{"compound": "Co3PdNi2", "space_group": "P4/mmm", "system": "(101) surface plane, 9.8 Å slab", "method": "DFT (PBEsol)", "WF [eV]": 4.7}
{"compound": "CaLa2P", "space_group": "R-3m", "system": "(11-20) surface, 8.0 Å film", "method": "DFT (PBEsol)", "average DOS within approximately ±0.2 eV of the Fermi level [states/eV per atom]": 1.362}
{"compound": "Ag2InGaSe2Te2", "space_group": "C2", "system": "(100) surface plane, 6.2 Å slab", "method": "hybrid DFT (HSE06)", "average nearest-neighbor distance ⟨dNN⟩ [Å]": 2.517, "height difference between the highest and lowest nuclei in the film [Å]": 6.453, "shortest nearest-neighbor distance [Å]": 2.398}
{"compound": "Sn6GaGe8C3", "space_group": "P1", "system": "middle dopant pair", "method": "PET-OMAD-S (machine-learned potential)", "pair interaction energy E_int (negative values indicate attraction) [eV]": 0.055}
{"compound": "NiO2", "space_group": "P63mc", "system": "sheet, 4 layers", "method": "HSE06+D3", "me* [m_e]": 0.73}
{"compound": "Pd4Se3S5", "space_group": "P3m1", "method": "rev-vdW-DF2", "calculated electronic band gap [eV]": 0.0}
{"compound": "Ti4FeRh", "space_group": "P4/mmm", "system": "(110) surface plane, 8.5 Å slab", "method": "r2SCAN+rVV10", "surface energy γ [J/m^2]": 2.4}
{"compound": "Ta4CN", "space_group": "C2/m", "system": "N(i)^×, supercell of 36 atoms", "method": "hybrid DFT (HSE06)", "average DOS within approximately ±0.4 eV of the Fermi level [states/eV per atom]": 0.294}